DFT results

crystal; symmetry; system; theory; result
orthorhombic Si₃GeSn₂; Imm2; -; HSE06@PBE; computed smallest valence-to-conduction band gap at the same k-point 0.756 eV
InBP₂; -; (112̄0)-oriented slab, thickness t ≈ 7 Å (ordered-cell indices); DFT-PBE; valence band maximum below the vacuum level 4.84 eV
D022 TaAl3; I4/mmm; (100) surface, 5.8 Å film; DFT-PBE; "average nearest-neighbor distance ⟨dNN⟩ 2.726 Å; height difference between the highest and lowest nuclei in the film 3.913 Å; minimum interatomic distance 2.687 Å"
trigonal GeSi₂; P3m1; Vac_Si[0] (site 1 of 8), simulation box of 48 atoms; GFN1-xTB (tight binding); computed occupied-unoccupied gap 0.000 eV
MnP-type nickel monosilicide (100); Pnma; 10.4 Å thick; DFT-PBE; density of states within about 0.2 eV of the Fermi energy 0.399 states/eV per atom
Ruddlesden-Popper Ba₂ZrO₄ (001); -; 20.2 Å thick; DFT-PBEsol; "average nearest-neighbor distance ⟨dNN⟩ 2.261 Å; height difference between the highest and lowest nuclei in the film 17.56 Å; minimum interatomic distance 2.058 Å"
triclinic HfTi₆N₇; P1̄; Hf_Ti[0] (site 2 of 3), simulation box of 28 atoms; DFT-PBE; "mean radial displacement of the defect's first coordination shell (positive outward) 0.036 Å; maximum host-atom displacement 0.047 Å"
B2 ruthenium aluminide; Pm3̄m; Ag_Ru, 1 in every 16 substituted; DFT-r2SCAN; ΔE_sub 0.57 eV